DFT results

hexagonal La5 Pb3 S1 (P6₃/mcm, hexagonal), neutral H interstitial defect, pure-element reservoirs, 36-atom supercell
functional: r²SCAN+rVV10+SOC
remark: doubtful: it includes the strain energy of another functional's geometry
defect formation enthalpy ΔHf: -0.47 eV

HfCo2 (Fd-3m), neutral Co-on-Hf antisite, 24-atom cell, Hf-rich
functional: DFT (r2SCAN)
remark: doubtful: the cells may differ in a second way, such as a distortion that only some of them made, so their differences needn't come from the stated change
defect formation enthalpy ΔHf: -1.36 eV

tetragonal Al6 Cu2 Ir1 Ru3 (P4/mmm, tetragonal), neutral O interstitial defect, pure-element reservoirs, 48-atom supercell
functional: DFT (PBEsol)
defect formation enthalpy ΔHf: -2.03 eV

trigonal Ge5 Se5 Sn1 Te1 (P3m1, trigonal), neutral Sn vacancy, pure-element reservoirs, 48-atom supercell
functional: PET-MAD-S 1.6 (machine-learned potential)
remark: doubtful: it relaxed to a cell whose proportions differ from the given one's by over 8%
defect formation enthalpy ΔHf: 0.08 eV

rhombohedral C4 Nb3 Zr1 (R3̄m, rhombohedral), neutral Zr-on-Nb antisite (site 1 of 2), pure-element reservoirs, 32-atom supercell
functional: MS2
remark: doubtful: it includes the strain energy of another functional's geometry
defect formation enthalpy ΔHf: -0.71 eV

orthorhombic Al1 O6 Si2 (C222, orthorhombic), neutral Al-on-Si antisite, pure-element reservoirs, 36-atom supercell
functional: PET-OMat-S (machine-learned potential)
defect formation enthalpy ΔHf: 2.42 eV

Sn3SiGe4 (Amm2), neutral Ge vacancy (site 3 of 3), 32-atom cell, from the pure elements
functional: vdW-DF-cx
remark: doubtful: it includes the strain energy of another functional's geometry
defect formation enthalpy ΔHf: 1.18 eV

La2Pt3Al4Sn (P-4m2), neutral Al vacancy (site 3 of 3), 30-atom cell, from the pure elements
functional: PET-OMat-S (machine-learned potential)
defect formation enthalpy ΔHf: 0.89 eV

monoclinic Pb5 S5 Se1 Sn1 (Pm, monoclinic), neutral S vacancy (site 3 of 5), pure-element reservoirs, 24-atom supercell
functional: DFT (r2SCAN)
defect formation enthalpy ΔHf: 2.34 eV

Al3P2Sb (Imm2), neutral Al vacancy (next to 2 P and 2 Sb), 54-atom cell, from the pure elements
functional: DFT (r2SCAN)
defect formation enthalpy ΔHf: 3.14 eV

Mo1 S4 V1, neutral S vacancy (next to 2 Mo and 1 V) in a sheet, pure-element reservoirs, 36-atom supercell
functional: DFT-LDA
remark: doubtful: it includes the strain energy of another functional's geometry
defect formation enthalpy ΔHf: 2.71 eV

rhombohedral Mg1 O6 W1 Zn2 (R3, rhombohedral), neutral H interstitial defect, pure-element reservoirs, 40-atom supercell
functional: r²SCAN+D3(BJ)-ATM
defect formation enthalpy ΔHf: 0.83 eV

trigonal Al4 Ge2 Y3 (P31m, trigonal), neutral Al-on-Ge antisite, pure-element reservoirs, 27-atom supercell
functional: PET-OMat-S (machine-learned potential)
defect formation enthalpy ΔHf: 0.65 eV

tetragonal Ge1 La1 Zr1 (I4/mmm, tetragonal), neutral Zr vacancy, pure-element reservoirs, 30-atom supercell
functional: vdW-DF-cx
remark: doubtful: it includes the strain energy of another functional's geometry
defect formation enthalpy ΔHf: 1.77 eV

tetragonal Bi1 Ca1 In2 (P4/mmm, tetragonal), neutral Ca-on-Bi antisite, pure-element reservoirs, 32-atom supercell
functional: hybrid DFT (HSE06)
remark: doubtful: it includes the strain energy of another functional's geometry
defect formation enthalpy ΔHf: 0.44 eV

MgHg4Zn3S8 (P3m1), neutral Hg vacancy (site 4 of 4), 48-atom cell, from the pure elements
functional: SCAN+rVV10
remark: doubtful: it includes the strain energy of another functional's geometry
defect formation enthalpy ΔHf: 2.62 eV